First-principles data

PBEsol predicts that ordered Ge0.625Si0.375 in R3m ([0001] axis strained uniaxially by +2.25%) has a lattice constant a of 3.926 Å, a lattice constant c of 39.43 Å, a density of 4.234 g/cm³, a mean distance to the nearest neighbour of 2.415 Å, a shortest distance from Si to its first shell of neighbours of 2.411 Å and a longest distance from Si to its first shell of neighbours of 2.434 Å.
PBE+D3(BJ) gives BiSb3STe2Se3 in Cm a lattice constant a of 14.53 Å, a lattice constant b of 4.049 Å, a lattice constant c of 9.715 Å, a density of 6.406 g/cm³, a mean distance to the nearest neighbour of 2.714 Å and a β of the conventional cell of 94.81 °.